DFT results

Compound & Space group & System & Functional & Remark & Result \\
\hline
α-quartz SiO$_2$ & P3$_2$21, No. 154 & F-H pair ($\mathrm{F_{i}}$–$\mathrm{H_{i}}$), N↑ − N↓ equivalent to 1 μB at q = +1 and 0 μB at q = 0, higher-lying local minimum at q = 0 & r2SCAN meta-GGA & one charge would lose its carrier to a band; from an extrapolated curve; such barriers missed their lab check, and real ones can be far lower & classical h⁺ capture barrier (CCD curve crossing, q$_{initial}$ = 0) 0.42 eV; Marcus activation energy for hole capture by the defect in charge state 0 0.47 eV \\
a-InGaZnO$_4$ at a low density of 5.53 g/cm³ & - & O atom (neighbours Ga at 1.87 Å (which has 4 O), Zn at 2.01 Å (4 O), In at 2.14 Å (5 O), In at 2.43 Å (5 O)), non-defective cell, melt-quench realization 4, spectrum broadened by 1 eV, photon energies calibrated using the experimental ZnO peak & r2SCAN with half a core hole & such values missed their lab check; a learned potential made the glass & O K-edge onset energy (σ = 0.25 Mb) 532.19 eV; normalized first moment of the O K-edge XAS spectrum over 528–548 eV 538.59 eV; position of the 1st of 2 absorption peaks at the O K edge 535.3 eV; O K-edge XAS peak position (peak 2 of 2) 537.1 eV \\
hydroxylated ($\bar{1}$11) surface of monoclinic HfO$_2$ with 2.3 terminal OH/nm² and 2.3 bridging OH/nm² & - & band of the bend of OH bonded to two Hf (the highest in wavenumber of 5 such; one mode per cell) at the reacting site after the step O-H* + HfCl4 → O-HfCl3* + HCl, supercell cross-section 1.3 nm² & GGA-PBEsol & such values missed their lab check in r2SCAN+rVV10; the product may have lower forms & band position (harmonic approximation) 1151 cm^-1 \\
amorphous Si2N2O with 1.7 NH2, 3.4 OH and 3.4 NH per nm² & - & reaction PH3 → PH2* + H* (with the H going to the surface's N or O, opening one of the surface's Si-N bonds), 1.18 nm² cell & optB88-vdW//r2SCAN+rVV10 & r2SCAN+rVV10 missed its lab check on barriers; its edge-sharing tetrahedra may be unusually reactive; one patch of a glass that a learned potential made; the slab has a lower form & activation energy E$_a$ referenced to the adsorbed state 1.85 eV; transition-state energy relative to the separated reactants 1.46 eV \\
Mg at the Mo(001)/TiN(001) coincidence interface & - & most open Mo site substituted (one solute per 0.79 nm²), 8:9 commensurate cells, misorientation 45°, TiN strains -0.7% and -0.7% & r2SCAN meta-GGA & not checked against measurements; an idealized interface, with no sites tried inside the TiN & dopant or impurity segregation energy, bulk Mo substitutional site as zero (negative if trapped) -0.71 eV \\
gaseous IO2⁻ & - & singlet, anion of: iodine dioxide & ωB97X-D3(BJ) & - & centre-to-ligand I–O distance 1.846 Å; O-I-O bond angle 108 ° \\
wurtzite Al$_{0.75}$Sc$_{0.25}$N alloyed with Ca and Zr at 2.08% and 2.08% of the cation sites, respectively & - & zero stress, one Al$_{34}$Sc$_{12}$ZrCaN$_{48}$ special quasirandom structure (SQS), single-domain & HSE06 hybrid DFT & not checked against measurements & elastic modulus C11 318 GPa; elastic modulus C12 145 GPa; elastic modulus C13 129 GPa; elastic modulus C33 240 GPa; elastic modulus C44 102 GPa \\
gas-phase dissociation Ga(hfac)⁻ → Ga⁻ + hfac & - & hfac: hexafluoroacetylacetonato & ωB97M-V//ωB97X-D3(BJ) & not checked against measurements; an atom's spin-orbit lowering may be too small & fragmentation energy at 0 K 6.19 eV \\
the reaction PH3* → PH2* + H* on Si-terminated NiSi2(111) & - & - & RPBE//rev-vdW-DF2 & - & activation barrier relative to the adsorbed reactant 0.38 eV; transition-state energy relative to the gas-phase reactant 0.43 eV \\
rupture of the W–O bond of WO$_2$(OH)-OWO$_2$OH (a molecular model of WO$_3$) on attack by acetic acid in water & - & 3 additional explicit H₂O, etchant at 1 mol L⁻¹, path starting with binding of the new group at the metal center & ωB97M-V/SMD//B3LYP-D4 & this method missed its lab check; no saddle was found, so a constrained structure stands in for it; includes the metal's uptake of water; the metal may hold too few waters; forms with a further bridge, which can be much lower, were left out & electronic energy of the third saddle point (W-O breaking) relative to the separated-reactant limit -56.9 kJ/mol \\
Σ21 (4-21)[11-2] symmetric tilt grain boundary in rock-salt TiC & - & - & GGA-PBEsol & not checked against measurements & specific grain boundary energy 2.566 J m-2 \\
gaseous TiO(OH)2⁻ & - & doublet, anion of: dihydroxooxotitanium & ωB97X-D3(BJ) & - & smallest titanium–oxygen internuclear separation (central atom to ligand) 1.668 Å; maximum centre-to-ligand Ti–O distance 1.930 Å; minimum bond angle θ(O–Ti–O) 119 °; max. bond angle O-Ti-O 121 ° \\